Task: estimate the r2SCAN-D4//ωB97X-D3(BJ) result for the gas-phase dissociative ionization e⁻ + Zr(MeCp)2Me(OMe) → Zr(MeCp)2(OMe)⁺ + CH3 + 2 e⁻ (remark: not checked against measurements).
Answer: minimum energy thermochemically required for the reaction at 0 K 7.77 eV

Task: estimate the r2SCAN+rVV10 result for Ta_2/GaAs(110) (clean surface) (lowest-energy isomer located, incl. any surface reaction) (remark: may include a change of the surface itself; it reacts with the surface, and a lower structure may well be missing).
Answer: r_min(Ta-Ta) within the cluster 2.92 Å, nearest-neighbor distance to a surface As atom 2.50 Å, Σq_Bader over the cluster atoms 2.43 e, net Hirshfeld spin moment of the cluster 0.0 μB and cluster adhesion energy referenced to the unrelaxed gas-phase cluster in its supported shape (positive means bound) 10.25 eV